DFT results

| Compound | Symmetry | Case | Theory | Remark | Substitution energy [eV] |
|---|---|---|---|---|---|
| VW3N4 | Pmm2 | Bi substituting for W (site 1 of 3), 1 in 12 | LDA | doubtful: it includes the strain energy of another functional's geometry | 5.36 |
| Hf3 In1 Zr3 | #176 | Ti_{Zr} center, 1 in 12 | HSE06 | - | 0.31 |
| K1 Nb1 O3 | #38 | Cd_{K} center, 1 in 6 | MACE-MPA-0 (machine-learned potential) | - | 2.76 |
| In1 Pt6 W1 | #123 | Sn_{In} center, 1 in 4 | r2SCAN+SOC | doubtful: it includes the strain energy of another functional's geometry | 0.72 |
| double perovskite Sr2AlTaO6 | #225 | Zn_{Al} center, 1 in 4 | PBEsol | - | 6.30 |
| Al4 Sc1 W2 | #139 | Zn_{Al} center, 1 in 16 | PBEsol | - | 0.37 |
| Pd5 Si1 Sn1 | #123 | Ge_{Si} center, 1 in 4 | HSE06 | - | 0.60 |
| Ge2 In1 Pd7 | #69 | Sb_{Ge} center, 1 in 6 | PET-MAD-S 1.6 (machine-learned potential) | - | 0.43 |